Simulation summary

Within r²SCAN+rVV10, without spin-orbit coupling, at 300 K, SiAs4S8 (F-43m) is found to have an electron effective mass for density of states calculations of 0.92 m_e and a hole density-of-states effective mass of 2.79 m_e.